Computed values

MgCp2 adsorbed on fluorinated α-Al2O3(0001), with 15.3 bridging F per nm², 0.73 intact molecules per nm² by r²SCAN+rVV10 -> closest nonbonded contact between adsorbate H and surface F 2.55 Å